The recoil ejection of Cl from the surface of HCl-treated Si(111) (starting termination of one H per top Si, uptake of 5.2 HCl per nm²) (single recoil event of 6.204 eV, outermost Cl knocked outward at 0° to the surface normal, 1 Cl-Si bond to the substrate, 1.15 nm² supercell at 0 K) was studied in r²SCAN molecular dynamics, where its magnetic moment within the Cl's atomic spheres (at 9.27 fs) equals 0.00 μB, its magnetic moment within the Cl's atomic spheres (at 20.02 fs) equals 0.00 μB, its magnetic moment within the Cl's atomic spheres (at 32.65 fs) equals 0.00 μB, its magnetic moment within the Cl's atomic spheres (at 45.85 fs) equals 0.00 μB, its magnetic moment within the Cl's atomic spheres (at 63.45 fs) equals 0.44 μB and its magnetic moment within the Cl's atomic spheres (at 83.25 fs) equals 0.49 μB.